{"compound": "unpassivated Mo(110) surface", "system": "reaction SiH2* → SiH* + H* (further dissociation; following SiH4 → SiH3* + H* and then SiH3* → SiH2* + H*; the grafted Si is bonded to four Mo of the surface), 1.12 nm² cell", "method": "r2SCAN+rVV10", "Bader atomic charge Q(Mo) of the reacting atom in the transition-state structure [e]": -0.01, "Bader atomic charge Q(Si) of the reacting atom in the transition-state structure [e]": 0.61, "Bader atomic charge Q(H) of the reacting atom in the transition-state structure [e]": -0.48}